formula	space group	case	theory	remark	result
Ca2BiNbO6	C2/m	-	MACE-MPA-0 (machine-learned potential)	-	volume 14.4 Å^3/atom
CsY2Br7	Cmmm	-	DFT-LDA	-	calculated min. direct gap 2.704 eV
AlSBr	P3m1	-	HSE06+D3	-	calculated min. direct gap 3.662 eV; ΔE relative to P21/m 23.76 meV/atom
SrAg4Ge3	P4/mmm	-	HSE06 hybrid DFT	without LO-TO splitting	highest optical phonon frequency at Γ 225 1/cm
Nb3HfSi2Sn2	P-6m2	-	HSEsol	-	average DOS within approximately ±0.4 eV of the Fermi level 0.389 states/eV per atom
K4Au2PBi	Amm2	uniaxially strained by -2% along [100]	LMBJ	doubtful	harmonic average of the effective mass of holes over crystal directions 2.144 m0
CoNi5	P-62m	+1% (0001) biaxial strain	PBEsol+DMFT	-	largest paramagnetic-state d-shell local moment at long times 1.290 Bohr magnetons; largest unscreened (instantaneous) d-shell local moment 1.763 Bohr magnetons; mass enhancement m*/m 2.502
MoO2	C2/m	-	HSE06 hybrid DFT	-	calculated E_gap 0.00 eV